At the DFT-r2SCAN level, the Ag2BeSe4Si (110) surface [I-4, tetragonal] (outermost layer a half-occupied layer of AgBe, subsurface Se) shows a tensile surface stress averaged over directions of -0.1 N/m. At the DFT-r2SCAN level, the (102) surface of AgCuIn2S4 [I-42m] (ending in S over AgCuIn2S2) shows a tensile surface stress averaged over directions of 0.2 N/m. At the DFT-r2SCAN level, a (10-11) slab of magnesium rhodium antimonide Mg3Rh4Sb [R-3m, rhombohedral] (outermost layer a half-occupied layer of Mg, subsurface Rh, Mg, Rh and Sb) shows a tensile surface stress averaged over directions of 1.3 N/m. According to DFT-r2SCAN, a (001) slab of barium gallium silicide Ba3Ga4Si2 [C2/m, monoclinic] (outermost layer Ga, subsurface Ba and Si) has a tensile surface stress averaged over directions of 0.6 N/m. At the DFT-r2SCAN level, the (10-11) surface of Ta5Al3C [P63/mcm] (ending in half a plane of TaAl over TaAl and Ta2C) shows a tensile surface stress averaged over directions of 2.5 N/m. According to DFT-r2SCAN, a (10-14) slab of cesium magnesium hydride CsMgH3 [R-3m, rhombohedral] (outermost layer a half-occupied layer of Mg2H2, subsurface 2 H) has a tensile surface stress averaged over directions of -0.1 N/m. At the DFT-r2SCAN level, the intermetallic GdCu2Sn2 (102) surface [P4/nmm, tetragonal] (outermost layer Cu, subsurface Gd) shows a tensile surface stress averaged over directions of 0.7 N/m. At the DFT-r2SCAN level, the intermetallic Ti2VPd (101) surface [P4/mmm, tetragonal] (outermost layer a half-occupied layer of V, subsurface Ti) shows a tensile surface stress averaged over directions of 1.5 N/m. At the DFT-r2SCAN level, the β-MgMoO4 (110) surface (outermost layer O, subsurface O and Mg) shows a tensile surface stress averaged over directions of 1.3 N/m. At the DFT-r2SCAN level, the intermetallic CaZn2Al2 (101) surface [I4/mmm, tetragonal] (outermost layer a half-occupied layer of Ca, subsurface Al) shows a tensile surface stress averaged over directions of 0.4 N/m. According to DFT-r2SCAN, the D019 Co3Mo (10-11) surface (outermost layer 2 Co, subsurface MoCo) has a tensile surface stress averaged over directions of 2.3 N/m. At the DFT-r2SCAN level, the scheelite-type O4ScV (001) surface [I41/a, tetragonal] (outermost layer 2 O, subsurface ScV) shows a tensile surface stress averaged over directions of 2.3 N/m. According to DFT-r2SCAN, the (110) surface of Ca2Nb2O7 [Cmc21] (ending in O over Nb and O) has a tensile surface stress averaged over directions of 1.3 N/m. According to DFT-r2SCAN, the intermetallic SrCu2Sn2 (100) surface [C2/m, monoclinic] (outermost layer a half-occupied layer of Sr, subsurface Sn) has a tensile surface stress averaged over directions of -0.2 N/m. According to DFT-r2SCAN, the (01-12) surface of Sc2HfN2 [R-3m] (ending in Sc over N) has a tensile surface stress averaged over directions of 1.4 N/m. According to DFT-r2SCAN, a (011) slab of lithium copper oxide Li2CuO2 [Immm, orthorhombic] (outermost layer Li, subsurface O) has a tensile surface stress averaged over directions of -0.1 N/m. At the r²SCAN+rVV10 level, the (10-1) surface of YSc2In3Te6 [C2/m] (ending in 2 Te over Te) shows a tensile surface stress averaged over directions of 0.3 N/m. At the DFT-r2SCAN level, the (001) surface of CoAs2 [Pnnm] (ending in half a plane of CoAs2 over CoAs2) shows a tensile surface stress averaged over directions of -0.2 N/m. At the DFT-r2SCAN level, a (100) slab of yttrium chromium germanide YCr6Ge6 [Amm2, orthorhombic] (outermost layer a half-occupied layer of YGe2, subsurface 3 Cr) shows a tensile surface stress averaged over directions of 0.3 N/m. According to DFT-r2SCAN, the (101) surface of DyCu2Ge2 [I4/mmm] (ending in half a plane of Dy over Cu) has a tensile surface stress averaged over directions of 0.7 N/m. According to DFT-r2SCAN, the intermetallic CaIrIn4 (001) surface [Pmma, orthorhombic] (outermost layer Ca, subsurface 2 In) has a tensile surface stress averaged over directions of 1.4 N/m. According to DFT-r2SCAN, a (110) slab of molybdenum chromium silicide Mo4CrSi3 [I4/mcm, tetragonal] (outermost layer a half-occupied layer of Si, subsurface 2 Mo) has a tensile surface stress averaged over directions of 3.7 N/m. According to DFT-r2SCAN, the brookite O2Ti (010) surface (outermost layer O, subsurface Ti) has a tensile surface stress averaged over directions of -2.8 N/m. At the DFT-r2SCAN level, a (011) slab of silver scandium tin sulfide AgScSnS4 [Imma, orthorhombic] (outermost layer a half-occupied layer of Sn, subsurface Ag) shows a tensile surface stress averaged over directions of 0.2 N/m.